crystal, space group, system, functional, remark, result
DyZnPO, R-3m, "(10-14) surface plane, ZnO termination above P, from the bulk band edges", hybrid DFT (HSE06), 4f levels left out, IP 4.51 eV
Cd2P6O17, P21/c, "In-on-Cd substitution, in the growth that favours it most", r2SCAN with HSE06 band edges, "By its imaginary polar vibration the perfect crystal would distort at 0 K, and these numbers are for the undistorted form", defect formation energy at mid-gap 0.24 eV
SrZnAsF, P4/nmm, "(101) surface, ending in As over ZnF, from the bulk band edges", hybrid DFT (HSE06), -, E_vac − E_CBM 3.18 eV
Er2Mg2Ru, I4/mmm, "(103) surface plane, Mg termination above Er", DFT (r2SCAN), -, workfunction 3.40 eV
Sr0.75La0.25Pd2Ge2, I4/mmm, chemically disordered alloy, DFT (r2SCAN), -, mean nearest-neighbour La–Pd distance 3.37 Å; mean nearest-neighbour La–Ge distance 3.44 Å; mean nearest-neighbour Sr–Pd distance 3.37 Å; mean nearest-neighbour Sr–Ge distance 3.47 Å
zeta-Nb2O5, -, "neutral Nb-site vacancy, Nb-rich", DFT (r2SCAN), -, defect formation energy 13.83 eV
Na2BeSiO4, P21/c, "Mg-on-Na substitution, site 4e at 0.0 0.21 0.11, in the growth that favours it most", r2SCAN with HSE06 band edges, further charges may be stable, defect formation energy at mid-gap -0.43 eV
SrIn2O4, Pnma, "(001) surface plane, O termination above O and Sr", DFT (r2SCAN), -, outward relaxation of surface O atoms relative to the slab center -0.15 Å
MoO3, P63/m, Cu in an interstitial position, r2SCAN with HSE06 band edges, further charges may be stable, (+3/+2) CTL above the VBM 0.22 eV; (+3/+2) CTL below the CBM 4.10 eV; (+2/+1) CTL above the VBM 1.42 eV; (+2/+1) CTL below the CBM 2.90 eV; (+1/0) CTL above the VBM 3.37 eV; (+1/0) CTL below the CBM 0.95 eV
zinc-blende GaAs, F-43m, Mg on Ga's site next to Sn on Ga's site, hybrid DFT (HSE06), -, μ_spin(q = 0) 0 μB
SrCoZn2Ga, P4/mmm, "(110) surface plane, a half-occupied layer of Zn termination above SrCoGa", DFT (r2SCAN), -, mean of the two principal surface stresses (tension positive) 0.1 N/m
In1.5Ti0.5O3, C2/c, chemically disordered alloy, r2SCAN+U, -, enthalpy of formation -2.20 eV atom⁻¹
K3Os(SO2)(CN)4·H2O, P-1, "(010) surface plane, H termination above OH (out of ONH), N (out of ONH) and KC, from the bulk band edges", hybrid DFT (HSE06), -, E_vac − E_CBM 2.53 eV
MgCd3Se4, P-43m, Li-on-Cd substitution, r2SCAN+rVV10 with HSE06 band edges, further charges may be stable, zero-phonon line energy E_ZPL for capture of an electron by the defect with charge 0 1.68 eV; Franck-Condon shift dFC for capture of an electron by a center of charge 0 0.62 eV; mean phonon energy Eph for capture of an electron by the 0 charge state 21 meV; lower limit of the Huang-Rhys parameter for electron capture at q = 0 29.7; configuration-coordinate crossing-point barrier for electron capture by the 0 charge state 0.46 eV; luminescence peak if a centre of charge 0 captures an electron radiatively 1.06 eV
LaCu2Ge2, I4/mmm, "(103) surface plane, Cu termination above Ge", DFT (r2SCAN), -, mean of the two principal surface stresses (tension positive) 0.4 N/m
ZnMnCl4, P2/m, -, r2SCAN+U+rVV10, -, E_exfol 12.7 meV Å⁻²; exfoliation energy per atom 48 meV atom⁻¹; monolayer IP 7.35 eV; χ (monolayer) 3.27 eV